DFT results

## amorphous In-Ga-Zn oxide (In:Ga:Zn = 1:4:1), O atom (of a hydroxyl; neighbours Ga at 1.87 Å (which has 4 O), In at 2.25 Å (6 O); H at 0.971 Å; 0.97 Å from the defect) at interstitial H (charge +1; as a hydroxyl; nearest metals Ga at 2.3 Å, In at 2.8 Å, Ga at 3.0 Å, Zn at 3.1 Å and Ga at 3.2 Å)
LAK ΔSCF on r²SCAN geometries results
remark: a learned potential made the glass; includes a lasting rearrangement of the glass; without the cell's charged background, about 0.2 eV higher per unit of positive charge
O 1s XPS binding energy shift vs. the mean over O atoms in the defect-free film: 1.56 eV

## a-InGaZnO4 cooled at a rate of 3 × 10¹² K/s, Ga atom (bonded to 4 O; 3.26 Å from the defect) at interstitial H (charge -1; as a hydroxyl; nearest metals Ga at 2.4 Å, Ga at 2.4 Å, Zn at 2.6 Å, Ga at 3.2 Å and Ga at 3.3 Å)
HSE06 on r²SCAN geometries results
remark: such values missed their lab check; a learned potential made the glass; it may ionize in a larger cell; metals trap two of the electrons, and in HSE06 such forms are almost never as stable as charge +1
⁷¹Ga quadrupole coupling C_Q (eQV_zz/h): -25.2 MHz

## In-Zn-O in the amorphous phase (In:Zn at. ratio 5:1), O atom (bonded to 3 In and 1 Zn; 3.09 Å from the defect) at an O vacancy (charge 0; the missing O was bonded to 4 In; nearest metals In at 1.9 Å, In at 2.3 Å, In at 2.5 Å, In at 2.7 Å and Zn at 3.1 Å)
LAK on r²SCAN geometries results
remark: such values missed their lab check; a learned potential made the glass; it may ionize in a larger cell
¹⁷O NMR quadrupolar coupling parameter C_Q: -2.03 MHz

## bare Rh(111), etch step CCl4(g) → CCl3 (on 2 Rh) + Cl (on 3 Rh), where the CCl3 is held only through its Cl, with no bond from its C to the surface (CCl4 breaking its C-Cl bond), 0.99 nm² cell
RPBE//r²SCAN+rVV10 results
remark: not checked against measurements; a far lower form of the product probably exists; its electronic state is in doubt; r2SCAN+rVV10's magnetism here may be an artefact
reverse activation energy: 0.37 eV

## hydroxylated monoclinic ZrO2(001), with 7.5 bridging OH per nm², C atom (in C12H29N3Ta; bonded to 3 H and C; one of 7 alike) of the adsorbed product of the step O-H* + Ta(NtBu)(NEt2)3 → O-Ta(NtBu)(NEt2)2* + HNEt2, coverage 0.93 per nm²
r²SCAN on r²SCAN+rVV10 geometries results
remark: the product may have lower forms
ground-state partial charge on C from Bader analysis: -0.04 e
net Bader charge of the core-ionized carbon atom, core-hole charge included: -1.11 e
ΔN_Bader of the adsorbate (core-hole state minus ground state, overestimates charge transfer): 0.15
full span of initial-state C 1s XPS shifts within the set of like atoms (highest − lowest): 0.54 eV

## amorphous Ga-Zn oxide (Ga:Zn = 5:1), O atom (bonded to 2 Ga and 1 Zn; 3.53 Å from the defect) at an O vacancy (charge +2; the missing O was bonded to 3 Ga; nearest metals Ga at 1.8 Å, Ga at 1.9 Å, Ga at 2.6 Å, Ga at 3.2 Å and Ga at 3.3 Å)
DFT-r2SCAN results
remark: not checked against measurements; a learned potential made the glass; includes a lasting rearrangement of the glass; without the cell's charged background, about 0.2 eV higher per unit of positive charge; with the core hole its sign may differ
initial-state O 1s core-level binding energy shift relative to the O average in the defect-free film: 0.19 eV
initial-state O 1s core-level binding energy shift relative to the same atom in the defect-free structure: -0.11 eV

## wurtzite AlN (space group P63mc), Mg on Al's site next to Sc on Al's site, charge -1, atom: Sc with 4 N at 2.00 to 2.09 Å, part of the defect
r²SCAN ΔSCF results
remark: such values missed their lab check, which had only other elements
ΔE_B(Sc 2p) relative to Sc_Al (q = 0): -0.66 eV
initial-state Sc 2p binding-energy shift with respect to the Sc_Al defect with charge 0: -0.66 eV
final-state relaxation contribution to the Sc 2p BE shift (reference: Sc on the Al sublattice at charge 0): 0.00 eV

## Al at the coincidence interface of Rh(111) with O-terminated α-quartz SiO2(0001), one solute atom per 0.81 nm², matched at 13:4 surface cells, rotated by 13.9°, SiO2 strained by -1.5% and -1.5%
RPBE results
remark: the same calculation in r2SCAN missed its lab check; an idealized interface, with no sites tried inside the SiO2; may depend strongly on the coverage; the fracture surfaces are metastable; the bare oxygen-rich face may have a lower form
solute-induced change in the work of separation per solute atom in the Rice-Wang model, solute on the Rh side after fracture (negative = embrittling): 2.32 eV

## H-terminated (111) face of diamond, one H on every top C atom, ordered monolayer of the alkyne C6H10 (C-H* + R-C≡CH → C-CH=CHR*, R = butyl), grafting density 3.65 molecules/nm², 1 per simulation cell
rev-vdW-DF2 results
remark: this kind of calculation missed its lab check; such tilts were far too large
chain tilt angle from the surface normal: 55 degrees

## amorphous In-Ga-Zn oxide (In:Ga:Zn = 2:1:2), Zn atom (with a share of the trapped electrons; neighbours O at 1.91 and 1.97 Å; nearest metal Ga at 2.49 Å; 1.5 Å from the defect) at an O vacancy (charge 0; the missing O was bonded to 2 In, 1 Ga and 1 Zn; nearest metals Zn at 1.5 Å, Ga at 1.6 Å, In at 2.7 Å, In at 2.7 Å and Zn at 3.2 Å)
LAK ΔSCF on r²SCAN geometries results
remark: not checked against measurements; a learned potential made the glass
Zn 2p XPS binding energy shift vs. the mean over Zn atoms in the defect-free film: 0.15 eV

## amorphous indium gallium zinc oxide with an atomic ratio of In:Ga:Zn = 2:1:3, In atom (neighbours O at 2.09, 2.13, 2.22, 2.26 and 2.33 Å; H at 1.92 Å; nearest metal Zn at 2.92 Å; 1.92 Å from the defect) at interstitial H (charge -1; as H on metal; nearest metals In at 1.9 Å, In at 2.0 Å, In at 3.0 Å, Zn at 3.5 Å and Zn at 3.6 Å)
DFT-r2SCAN results
remark: such values missed their lab check, which had only other elements; a learned potential made the glass; usually not the lowest form at this charge; includes a lasting rearrangement of the glass
¹¹⁵In NQCC (C_Q): 121 MHz
η_Q: 0.82

## reaction HfBr4* + Si* → HfBr3* + SiBr* on Si-terminated HfSi(210) (axes b < c < a)
RPBE//rev-vdW-DF2 results
remark: this method puts whole depositions too far uphill
reaction energy E_rxn, non-interacting separate adsorbates: 0.34 eV

## alpha-Al2O3 (space group R-3c), yttrium–carbon defect pair (Y_Al–C_O), charge 0, spin 1, about C1 symmetry, nucleus: Al with 5 O at 1.84 to 2.02 Å and 1 C at 2.10 Å, 2.1 Å from the atom with the most spin
PBEsol on HSE06 geometries results
aluminum-27 nuclear quadrupole coupling eQV_zz/h: -4.18 MHz
local spin population from Voronoi analysis: 0.056 electrons

## hafnon (HfSiO4), titanium–boron defect pair (Ti_Hf–B_Si), charge 0, spin 1/2, about Cs symmetry, nucleus: Si with 4 O at 1.62 to 1.64 Å, 3.14 Å from the atom with the most spin
PBEsol on HSE06 geometries results
remark: a lower, rearranged state exists
local spin population from Voronoi analysis: -0.001 electrons

## amorphous indium gallium zinc oxide with an atomic ratio of In:Ga:Zn = 1:3:6, O atom (bonded to 1 Ga and 2 Zn; to 1 In, 1 Ga and 1 Zn without the defect; 2.59 Å from the defect) at an O vacancy (charge +2; the missing O was bonded to 1 In and 3 Zn; nearest metals Zn at 2.0 Å, Zn at 2.0 Å, In at 2.4 Å, Zn at 2.5 Å and Zn at 2.9 Å)
LAK on r²SCAN geometries results
remark: such values missed their lab check; a learned potential made the glass
¹⁷O NMR quadrupolar coupling parameter C_Q: 3.60 MHz

## Si0.5Ge0.5(100)-(2×1), with one H on each dimer atom, then modified (added O: 3.3 per nm²), recoil ejection of SiO from the surface, kick along the outward normal to the group SiO as a whole with ligands that it shared with its neighbours, which has 3 Si-Ge and 1 O-Si bonds to the surface and whose Si lies 3.54 Å below the highest atom, 1.22 nm² cell at 0 K
r²SCAN+rVV10 on r²SCAN geometries results
remark: not checked against measurements
E_removal (neutral SiO to infinite separation, unrelaxed): 7.99 eV

## Si–O cleavage reaction Si(CH3)2(OH)–OSi(OH)3 + HF2⁻ + NH4⁺ in water (cluster model of low-κ OSG), microsolvated by 3 additional H2O, c(preassociated etchant) = 1 mol/L, associative path
PBE0-D3(BJ)/SMD//B3LYP-D4 results
remark: this method missed its lab check
Gibbs free energy of activation ΔG‡ at 25 °C for the greatest climb from the reactants or any previously reached minimum: 70.9 kJ/mol
log10 of the pseudo-first-order Eyring rate constant per bond in s⁻¹ at 25 °C and 1 mol/L preassociated etchant: 0.4

## low-cristobalite SiO2(101) (single-silanol coverage: 4.9 nm⁻²), band of the bend of OH bonded to Hf (mixed with the torsion of OH bonded to Si; one mode per cell) at the reacting site after the step O-HfCl2(OH)* + H2O → O-HfCl(OH)2* + HCl (earlier: HfCl4 binds at O-H and loses Cl as HCl, then H2O replaces the grafted group's Cl with OH, releasing HCl), 1.6 nm² surface cell
DFT-PBEsol results
remark: not checked against measurements; the product may have lower forms; less sure, as it couples to atoms that were held
IR intensity per cell from the dynamic dipole normal to the surface: 4.9 km/mol

## amorphous indium gallium zinc oxide with an atomic ratio of In:Ga:Zn = 2:3:1, O atom (bonded to 2 In, 1 Ga and 1 Zn; 3.52 Å from the defect) at interstitial H (charge -1; as a hydroxyl; nearest metals Ga at 2.4 Å, Ga at 2.5 Å, In at 2.6 Å, Ga at 2.8 Å and In at 3.2 Å)
DFT-r2SCAN results
remark: not checked against measurements; a learned potential made the glass; the structure isn't a minimum in HSE06; metals trap two of the electrons, and in HSE06 such forms are almost never as stable as charge +1; without the cell's charged background, about 0.2 eV higher per unit of positive charge; with the core hole its sign may differ
initial-state O 1s core-level binding energy shift relative to the O average in the defect-free film: 0.43 eV
initial-state O 1s core-level binding energy shift relative to the same atom in the defect-free structure: 0.19 eV

## In-Zn-O in the amorphous phase (In:Zn at. ratio 2:1), In atom (bonded to 5 O; 2.74 Å from the defect) at interstitial H (charge -1; as a hydroxyl; nearest metals Zn at 2.3 Å, In at 2.5 Å, In at 2.7 Å, In at 2.8 Å and In at 2.9 Å)
DFT-r2SCAN results
remark: such values missed their lab check, which had only other elements; a learned potential made the glass; it may ionize in a larger cell; metals trap two of the electrons, and in HSE06 such forms are almost never as stable as charge +1
¹¹⁵In NQCC (C_Q): -201 MHz
η_Q: 0.42

## bare monoclinic HfO2(-111), ordered monolayer of the carboxylic acid C8H8O2 (R-COOH → RCOO* + H*, R = benzyl, H* on a surface anion), 2.29 molecules per nm², 1 per cell
rev-vdW-DF2 results
remark: this kind of calculation missed its lab check; such tilts were far too large
chain tilt angle from the surface normal: 90 degrees

## reaction Al(CH3CH(CH2)CH3)2* + ZrCp2Cl2* → Al(CH3CH(CH2)CH3)2Cl* + ZrCp2Cl* on Al-terminated D023-ZrAl3(110)
r²SCAN+rVV10//rev-vdW-DF2 results
remark: this method puts whole depositions too far uphill
reaction energy E_rxn, non-interacting separate adsorbates: -0.39 eV

## Ga-Zn-O in the amorphous phase (Ga:Zn at. ratio 1:5), Zn atom (bonded to 4 O; 3.34 Å from the defect) at interstitial H (charge +1; as a hydroxyl; nearest metals Zn at 2.5 Å, Zn at 2.6 Å, Zn at 2.6 Å, Zn at 2.7 Å and Zn at 2.7 Å)
LAK on r²SCAN geometries results
remark: such values missed their lab check; a learned potential made the glass; includes a lasting rearrangement of the glass; the sign means little, as η is near 1
⁶⁷Zn C_Q: -17.9 MHz

## reaction Mo(CH2CHCH2)Cp(CO)2* + O* → Mo(CH2CHCH2)(CO)2* + cyclo[CH(O)CHCHCHCH]* on Mo(110) precovered with 9.1 O per nm², supercell area of 1.75 nm²
harmonic transition-state theory on rev-vdW-DF2 results
remark: this method missed its lab check on clean surfaces' barriers; the layer rearranges into a higher form than its reference, and a lower one may exist; the barrier may be too low, as DFT didn't follow the whole path; only an estimate, as no saddle converged; may be too fast, as any rise to the separated fragments isn't counted
log10 of the forward rate constant in s⁻¹ at 200 °C, per site at unit coverages: -24.7
log10 of the forward rate constant in s⁻¹ at 300 °C, per site at unit coverages: -17.8
log10 of the forward rate constant in s⁻¹ at 400 °C, per site at unit coverages: -13.0